According to r2SCAN, NiNbB2 in Pnma, no. 62 has a reflectance at a wavelength of 450 nm of 47 %, a reflectance at a wavelength of 550 nm of 49 %, a reflectance at a wavelength of 633 nm of 49 % and a reflectance at a wavelength of 650 nm of 50 %.
At the r2SCAN level, V2TaHfGe2 in P4mm, no. 99 shows a reflectance at a wavelength of 450 nm of 52 %, a reflectance at a wavelength of 550 nm of 54 %, a reflectance at a wavelength of 633 nm of 54 % and a reflectance at a wavelength of 650 nm of 54 %.
According to r2SCAN, Pd4Te3Se2 in C2/m, no. 12 has a reflectance at a wavelength of 450 nm of 63 %, a reflectance at a wavelength of 550 nm of 71 %, a reflectance at a wavelength of 633 nm of 74 % and a reflectance at a wavelength of 650 nm of 75 %.
According to r2SCAN, AuAg2K2 in Immm, no. 71 has a reflectance at a wavelength of 450 nm of 52 %, a reflectance at a wavelength of 550 nm of 50 %, a reflectance at a wavelength of 633 nm of 49 % and a reflectance at a wavelength of 650 nm of 49 %.
At the r2SCAN level, Hf5BN4 in I4/m, no. 87 shows a reflectance at a wavelength of 450 nm of 26 %, a reflectance at a wavelength of 550 nm of 37 %, a reflectance at a wavelength of 633 nm of 64 % and a reflectance at a wavelength of 650 nm of 68 %.
At the r2SCAN level, ZrMnNi4 in F-43m shows a reflectance at a wavelength of 450 nm of 47 %, a reflectance at a wavelength of 550 nm of 61 %, a reflectance at a wavelength of 633 nm of 68 % and a reflectance at a wavelength of 650 nm of 69 %.
According to r2SCAN, CuAg8 in Immm has a reflectance at a wavelength of 450 nm of 76 %, a reflectance at a wavelength of 550 nm of 92 %, a reflectance at a wavelength of 633 nm of 96 % and a reflectance at a wavelength of 650 nm of 96 %.
At the r2SCAN level, Rh4Zn2GaGe in P4/mmm shows a reflectance at a wavelength of 450 nm of 50 %, a reflectance at a wavelength of 550 nm of 49 %, a reflectance at a wavelength of 633 nm of 49 % and a reflectance at a wavelength of 650 nm of 49 %.
At the r2SCAN level, Ga3Pd12W in P4/mmm, no. 123 shows a reflectance at a wavelength of 450 nm of 62 %, a reflectance at a wavelength of 550 nm of 61 %, a reflectance at a wavelength of 633 nm of 65 % and a reflectance at a wavelength of 650 nm of 65 %.
According to r2SCAN, CuPt4Pd4 in I4/mmm, no. 139 has a reflectance at a wavelength of 450 nm of 66 %, a reflectance at a wavelength of 550 nm of 71 %, a reflectance at a wavelength of 633 nm of 74 % and a reflectance at a wavelength of 650 nm of 74 %.
According to r2SCAN, AlRuCoNb in F-43m, no. 216 has a reflectance at a wavelength of 450 nm of 57 %, a reflectance at a wavelength of 550 nm of 50 %, a reflectance at a wavelength of 633 nm of 46 % and a reflectance at a wavelength of 650 nm of 46 %.
According to r2SCAN, Pd2RhSc5 in Pbam, no. 55 has a reflectance at a wavelength of 450 nm of 41 %, a reflectance at a wavelength of 550 nm of 46 %, a reflectance at a wavelength of 633 nm of 55 % and a reflectance at a wavelength of 650 nm of 55 %.